{"formula": "YTaO₄ (yttrium tantalate)", "sg": "P4̄m2", "xc": "PBEsol", "remark": "doubtful", "electron effective mass m* [mₑ]": 0.64}
{"formula": "BaSc2HfO6", "sg": "P4/mmm", "xc": "PBEsol", "electron effective mass m* [mₑ]": 0.58}
{"formula": "HfGe₃Si₂N₈", "sg": "C2", "xc": "PBEsol", "electron effective mass m* [mₑ]": 0.35}
{"formula": "BiSb₃Se₃Te₃", "case": "2D form, +2.4% biaxial strain in its plane", "xc": "PBEsol", "electron effective mass m* [mₑ]": 0.10}